| compound | symmetry | case | theory | result |
|---|---|---|---|---|
| V3B4 | Immm | - | AM05 | DOS within ~0.2 eV of E<sub>F</sub> 0.409 states/eV per atom |
| Lu2O | P-3m1 | - | DFT-LDA | DOS within ~0.2 eV of E<sub>F</sub> 1.011 states/eV per atom; average Fermi velocity 3.041 10⁵ m/s |
| FeCoPtNi | Pmmm | - | DFT-LDA | DOS within ~0.2 eV of E<sub>F</sub> 0.820 states/eV per atom; average Fermi velocity 3.421 10⁵ m/s; spin polarization near E<sub>F</sub> -32.12 %; largest atomic spin magnetic moment 2.739 μ_B |
| YPd<sub>5</sub>Al<sub>2</sub> | #139 | at 20 GPa | r2SCAN meta-GGA | DOS within ~0.2 eV of E<sub>F</sub> 0.226 states/eV per atom |
| Zr<sub>2</sub>AgNi<sub>3</sub>In<sub>2</sub> | #115 | - | WC | DOS within ~0.2 eV of E<sub>F</sub> 0.674 states/eV per atom |
| Sc<sub>2</sub>Au<sub>2</sub>Cd<sub>3</sub> | #166 | (0001)-plane biaxial strain: -3.6% | LAK | DOS within ~0.2 eV of E<sub>F</sub> 0.429 states/eV per atom |
| Mo<sub>2</sub>SnS<sub>6</sub> | #164 | cell parameters taken from Zr<sub>2</sub>SnS<sub>6</sub> | rev-vdW-DF2 | DOS within ~0.2 eV of E<sub>F</sub> 0.635 states/eV per atom |
| Hf<sub>3</sub>AlN | #63 | - | HISS | DOS within ~0.2 eV of E<sub>F</sub> 0.356 states/eV per atom |